Ti2HfNbRu4 (P4/mmm)
functional: DFT (PBEsol)
volume per atom: 15 Å³/atom